When K2B4BiPO12 (P-1, no. 2) is calculated with SevenNet-0 (machine-learned potential), the bulk modulus B0 is 53 GPa.
We ran r²SCAN on HfPtZn (P21/m) and found that its a-axis lattice constant is 4.331 Å, its cell length b is 5.233 Å, its c lattice constant is 4.987 Å, its density ρ is 14.32 g/cc, its mean distance to the closest neighbouring atom is 2.690 Å and its mean Zn–neighbor distance (12 nearest neighbors) is 2.876 Å.
When the (010) surface of CdHgZn2Te4 (Cm) (4.4 Å film) is calculated with PBEsol+D3(BJ) (remark: doubtful: it includes the strain energy of another functional's geometry), the surface energy σ is 0.45 J m-2.
When the (0 0 1) facet of LiO (Pnma, no. 62) (slab thickness = 9.2 Å) is calculated with r²SCAN, the surface energy σ is 1.04 J m-2.